Simulation summary

We ran WC on Ca incorporated on the Sc sublattice (Ca_{Sc}) (site 1 of 2) in yttrium scandium antimonide (YSc3Sb4) [Cmmm] (1-in-12 replacement) and found that its near-Fermi-level density of states (DOS, window half-width ≈ 0.4 eV) is 0.212 states/eV per atom.
We ran r2SCAN meta-GGA on Cl incorporated on the B sublattice (Cl_{B}) (site 2 of 3) in yttrium boride (YB4) [P4/mbm] (1-in-32 replacement) and found that its ΔE_sub is 5.66 eV.
We ran r2SCAN meta-GGA on a neutral H interstitial in Y2Pt4Ge3Si [P-4m2] (30-atom cell, from the pure elements) and found that its E_f is 0.36 eV.
When the (11-20) facet of cesium cadmium bismuth bromide (CsCdBiBr6) [P312] (14.5 Å thick) is calculated with HSE06 hybrid DFT, the ⟨d_NN⟩ is 2.805 Å, the slab thickness d between the centres of the outermost atoms is 13.92 Å and the minimum nearest-neighbour distance is 2.511 Å.
We ran DFT-LDA on the Pb4SSeTe2(010) surface [C2/m] (4.4 Å thick) and found that its VBM depth below vacuum is 4.85 eV.
When tantalum niobium carbide (Ta2NbC3) [P-3m1] is calculated with optB88-vdW (remark: doubtful: it includes the strain energy of another functional's geometry), the E_form is -0.73 eV/atom.
When the (10-10) facet of Ca2RuGa3 intermetallic [P63/mmc] (9.5 Å thick) is calculated with HSE06 hybrid DFT (remark: doubtful: it includes the strain energy of another functional's geometry), the surface energy per unit area is 0.84 J/m^2.
When V substituting for Hf in HfZr2S4Se2 [P3m1] (1 in 4) is calculated with r2SCAN+D3(BJ)-ATM, the ΔE_sub is 2.81 eV.
We ran MACE-MPA-0 (machine-learned potential) on Ag substituting for Pd in Ti2Pd2Ni2InAl [P-4m2] (1 in 8) and found that its ΔE_sub is 1.43 eV.
We ran r2SCAN meta-GGA on the (100) facet of zinc telluride (ZnTe) [P42/mnm] (11.1 Å thick) and found that its surface energy per unit area is 0.19 J/m^2. Experimentally, ZnTe (F-43m) has a surface energy of 0.56 J/m² ((110) face, fracture energy, fracture experiments).
We ran DFT-LDA on a neutral O vacancy (site 3 of 8) in ScAlNb2O8 [Cm] (36-atom cell) and found that its total spin magnetic moment of the cell is 1.988 μB and its largest on-site spin moment is 1.139 μB.
We ran DFT (PBEsol) on HfTa3C2 [P-3m1] and found that its near-Fermi-level density of states (DOS, window half-width ≈ 0.4 eV) is 0.540 states/eV per atom, its G_H is 104.2 GPa, its VRH-averaged elastic modulus E is 271.6 GPa, its elastic constant C11 is 469.6 GPa, its elastic constant C12 is 116.8 GPa and its elastic constant C13 is 109.5 GPa.
When MoRh4 intermetallic [I4/m] is calculated with SevenNet-l3i5 (machine-learned potential), the elastic constant C44 is 131.2 GPa, the ν_H is 0.354, the polycrystalline longitudinal sound velocity is 5.611 km s⁻¹, the S-wave velocity of the polycrystalline material is 2.666 km s⁻¹ and the Θ_D (elastic) is 365.8 K.
When SrPd4In intermetallic [F-43m] is calculated with TM, the near-Fermi-level density of states (DOS, window half-width ≈ 0.4 eV) is 0.450 states/eV per atom.
When a neutral interstitial H atom (H_{i}) in zinc tin oxide (Zn3Sn2O7) [Cmc21] (48 atoms per supercell, pure elements as reference) is calculated with DFT-LDA (remark: doubtful: it includes the strain energy of another functional's geometry), the E_f is -0.24 eV.
We ran SevenNet-0 (machine-learned potential) on BaCuBiAs [P4/nmm] and found that its elastic constant C44 is 7.85 GPa, its ν_H is 0.308, its polycrystalline longitudinal sound velocity is 2.626 km s⁻¹, its S-wave velocity of the polycrystalline material is 1.383 km s⁻¹ and its Θ_D (elastic) is 151.1 K.
When Se incorporated on the S sublattice (Se_{S}) (4-fold site) in titanium vanadium sulfide (TiVS3) [P21/m] (1-in-18 replacement) is calculated with r2SCAN meta-GGA, the near-Fermi-level density of states (DOS, window half-width ≈ 0.4 eV) is 0.638 states/eV per atom.
We ran HSE06 hybrid DFT on Zr10Mo10B2C13 [P1] (middle pair) (remark: doubtful: it includes the strain energy of another functional's geometry) and found that its E_int of the pair (< 0 for attraction) is 0.278 eV.
We ran HSE06 hybrid DFT on indium gallium nitride (InGa7N8) [Pm] and found that its calculated largest E_g near the Fermi energy is 2.577 eV and its calculated E_LUMO − E_HOMO is 2.577 eV.
We ran BEEF-vdW on niobium tungsten molybdenum telluride (NbWMo2Te8) [P-6m2] and found that its near-Fermi-level density of states (DOS, window half-width ≈ 0.4 eV) is 0.360 states/eV per atom.
When titanium niobium vanadium oxide (Ti2NbVO8) [Imm2] is calculated with DFT (PBEsol), the polycrystalline longitudinal sound velocity is 8.668 km s⁻¹, the S-wave velocity of the polycrystalline material is 4.645 km s⁻¹ and the Θ_D (elastic) is 704.1 K.
When Fe incorporated on the Ga sublattice (Fe_{Ga}) (site 3 of 3) in gallium aluminum nitride (Ga3Al4N7) [Cm] (1-in-6 replacement) is calculated with HSE06 hybrid DFT, the ΔE_sub is 1.12 eV.
We ran DFT (PBEsol) on La3Cs3TeS5 [Cm] (remark: doubtful) and found that its average electron effective mass is 0.58 m0.
When scandium cobalt gallium germanide (Sc8Co6GaGe) [I4/mmm] is calculated with rMS-RPBEl, the magnetic moment is 0.17 μB per atom.
When In substituting for Y in YCuSe2 [P21/c] (1 in 8) is calculated with HSE06 hybrid DFT, the unit-cell parameter a is 6.635 Å, the b lattice parameter is 7.289 Å, the c lattice constant is 7.056 Å, the ⟨d⟩ from the doped site to its 11 NNs is 3.147 Å and the relative variation of the volume per atom is -0.033 %.
We ran DFT (PBEsol) on a neutral interstitial H atom (H_{i}) in Ca6AuAg intermetallic [I4/mmm] (32 atoms per supercell, pure elements as reference) (remark: doubtful: it relaxed to a cell whose proportions differ from the given one's by over 8%) and found that its E_f is -0.73 eV.
We ran SOGGA on a neutral Pt vacancy (V_{Pt}) (site 2 of 7) in PdPt7Ge2Si6 [Pm] (supercell of 32 atoms) and found that its near-Fermi-level density of states (DOS, window half-width ≈ 0.4 eV) is 0.264 states/eV per atom.
We ran DFT (PBEsol) on a neutral Al vacancy (V_{Al}) (next to 9 Al and 2 Mn) in MnFeAl12 intermetallic [Amm2] (28 atoms per supercell, pure elements as reference) and found that its E_f is 1.98 eV.
We ran r2SCAN meta-GGA on the Nb(111) surface [Fd-3m] (6.6 Å thick) and found that its near-Fermi-level density of states (DOS, window half-width ≈ 0.2 eV) is 0.833 states/eV per atom.
When the (001) facet of barium silver iodide (BaAgI3) [C2/m] (5.1 Å thick) is calculated with DFT (PBEsol), the surface energy per unit area is 0.10 J/m^2.
We ran HSE12s on ytterbium arsenide (Yb4As3) [I-43d] and found that its near-Fermi-level density of states (DOS, window half-width ≈ 0.4 eV) is 0.552 states/eV per atom.
When the (010) facet of SrCaAuZn intermetallic [Amm2] (8.6 Å thick) is calculated with r2SCAN meta-GGA, the near-Fermi-level density of states (DOS, window half-width ≈ 0.2 eV) is 0.683 states/eV per atom.